Calculated properties

- H-covered Si0.25Ge0.75(001)-2×1, strained to the lattice of Si (−3.0%), reaction H* + H* → H2(g) (recombinative desorption) at neighbouring atoms of two dimers in one row (Si-H and Si-H), 2.36 nm² cell: RPBE//r²SCAN+rVV10 (remark: not checked against measurements; one random arrangement of the alloy) E(separated products) − E(initial state) 2.12 eV, ΔE_r to the adsorbed state, before desorption 2.16 eV, gaseous product desorption energy -0.04 eV
- O vacancy at the 180° domain wall on (010) in polar orthorhombic (Pca2₁) HfO₂, with the tetragonal pattern kept and the polar layers in register, at -2% biaxial strain across the polar axis, charge 0, defect at (0.25, 0.75, 0.25) of the non-polar parent's cell, 3-fold O site, one defect per 52 Å² of wall, wall moving with oxygen staying in its cation tetrahedron: LDA on r²SCAN+rVV10 geometries (remark: not checked against measurements; may be far too low, as this method favours a form midway through the step) barrier to the wall stepping through the defect in the more favorable direction 0.027 eV, barrier to the wall stepping through the defect in the less favorable direction 0.028 eV, domain-wall motion barrier without the defect, for the same wall area 0.064 eV
- aqueous-phase acidic Si–Br hydrolysis with H₃O⁺ in a Si(SiH₃)₃–Br cluster representing silicon after halogen etching, 1 further explicit water, etchant at 1 mol/L, associative path: ωB97M-V/C-PCM//B3LYP-D4 (remark: this method missed its lab check; rough, as its top isn't a saddle; with so few waters the barrier may be far off) overall free-energy barrier ΔG‡ (25 °C, largest climb from the reactants or any earlier minimum) 120.3 kJ/mol, decadic logarithm of the Eyring–Polanyi rate per bond in s⁻¹ at 25 °C with etchant at 1 mol dm⁻³ -8.3
- 8-formula-unit perovskite BaTiO₃ cell containing 1 Al in place of Ti and 1 H on interstitial sites, lowest arrangement found, stress-free, space group P1: r²SCAN+rVV10 (remark: not checked against measurements) fraction of O character at the top of the valence band 0.98, relative contribution of Ti orbitals to the CB edge 0.92, relative contribution of O orbitals to the CB edge 0.07
- tetragonal rutile stannic oxide, point defect Cd_Sn, charge -1, spin 1/2, about C2h symmetry, nucleus: Sn with 6 O at 2.06 to 2.07 Å, 4.21 Å from the atom with the most spin, mean of 4 alike: DD-PBE0 on HSE06 geometries atomic spin population (Voronoi partitioning) 0.000 electrons
- Cl_O in amorphous In-Zn oxide (In:Zn = 1:2): HSE06 (relaxed in HSE06) (remark: a learned potential made the glass; not checked against measurements; the sites that gave a value needn't be typical) standard deviation σ of the site-resolved reaction energies for filling oxygen vacancies of charge 0 from ½Cl₂ to give defects of charge +1 with the Fermi level at the bottom of the conduction band 0.41 eV, standard deviation σ of the site-resolved reaction energies for filling oxygen vacancies of charge +2 from ½Cl₂ to give defects of charge +1 with the Fermi level at the bottom of the conduction band 0.95 eV
- Br-exchanged β-Si₃N₄(0001) (initially 6.0 OH and 6.0 NH per nm², 6.0 OH per nm² replaced by Br), removal of one surface atom as SiBr4(g), 1.50 nm² cell: rev-vdW-DF2//r²SCAN+rVV10 (remark: not checked against measurements; an upper bound; the starting surface has a lower form) removal energy at the easiest site found, with any ligands taken from the surface 7.60 eV
- clean Mo(110), N atom (in C8H21N2Si; bonded to H, C and Si, and to Mo of the surface; one of 2 alike) of reacted SiH2(NHtBu)2 (split into C8H21N2Si (on Mo) and H (on Mo)), coverage 0.65 per nm²: r²SCAN on r²SCAN+rVV10 geometries (remark: other products may be lower) initial-state Bader charge of N (no core hole) -1.50 e, N Bader charge (core-hole state, incl. hole charge) -1.38 e, screening electrons gained by the adsorbate with the core hole (Bader count, which overstates charge transfer) 0.66, max–min spread in initial-state N 1s chemical shifts among like atoms 0.06 eV
- gas-phase reaction RhH(PF3)4 → RhH(PF3)3 + PF3: a collision-limit estimate on r²SCAN-D4//PBE0-D3(BJ) (remark: not checked against measurements) log10 k_∞ (s⁻¹), upper bound, 200 °C 4.2, log10 k_∞ (s⁻¹), upper bound, 300 °C 7.0, log10 k_∞ (s⁻¹), upper bound, 400 °C 8.9
- bilayer WSSe with the Se–Se interface (S–W–Se/Se–W–S) and AbA BcB stacking, at +2% biaxial strain, sites lettered from the bottom, anions in capitals: optB86b-vdW (remark: not checked against measurements) absolute VBM position (referenced to the vacuum above) -5.732 eV, CBM vs. vacuum (top surface) -4.555 eV
- reaction NiCp(NO)(g) + Si2H6(g) → NiSi2(s) + 1/3 CpH(g) + 2/3 C2H2(g) + HCN(g) + CO(g) + 10/3 H2(g): CCSD(T) with measured sublimation enthalpies and rev-vdW-DF2's formation energy of the solid change in enthalpy on reaction, ΔH, at 298 K -1.05 eV
- monoclinic (P21/c) Hf0.25Zr0.75O2 with Ti on 3.12% of the cation sites, stress-free, one quasi-random Zr24Hf7TiO64 cell: HSE direction-averaged clamped-strain static permittivity 19.5, lowest principal static κ at fixed strain 16.1, intermediate principal value of the clamped static dielectric tensor 20.0, largest principal static ε_r at constant strain 22.4
- InGaZnO4 [P2/m], Tc on Ga's site, Ga and Zn ordered in rows, charge +1, spin 3/2, about Cs symmetry, nucleus: Ga with 4 O at 1.88 to 1.91 Å, 3.2 Å from the atom with the most spin: HSE (remark: the isotropic part lacks core polarization) smallest-magnitude principal value of the ⁶⁹Ga hyperfine tensor 30.1 MHz, ⁶⁹Ga principal hyperfine coupling constant (second largest in magnitude) 30.3 MHz, gallium-69 hyperfine parameter along the principal axis of strongest coupling 34.6 MHz
- diffusion of the pair of substitutional Sb and a vacancy on Si sites along the coincidence interface of tetragonal MoSi2(110) with Si-terminated 3C-SiC(111), matched at 4:9 surface cells, rotated by 0.1°, SiC strained by -2% and -2.3%: GGA-PBEsol (remark: the same calculation in r2SCAN missed its lab check; an idealized interface) ΔE_m ([-111]) 1.79 eV, E_m (in-plane, ⊥ [-111]) 1.79 eV, lowest activation energy for migration along the boundary minus that in the bulk 0.82 eV, migration barrier in the easiest direction minus the bulk's, plus the segregation energy -0.21 eV
- amorphous In-Ga-Zn-O (In:Ga:Zn = 2:3:1), O atom (bonded to 1 In, 2 Ga and 1 Zn at 1.88 to 2.27 Å), defect-free, quenched sample 8: LAK on r²SCAN geometries (remark: such values missed their lab check; a learned potential made the glass) C_Q(¹⁷O) 3.93 MHz
- molybdenum monocarbide [P-6m2], point defect K_Mo, rich limits set by the pure elements or spontaneous vacancies, ignoring other compounds: RPBE on r²SCAN geometries (remark: not checked against measurements) dissolution energy of K from bulk K (Mo-rich) 10.10 eV, dissolution energy of K from bulk K (C-rich) 9.73 eV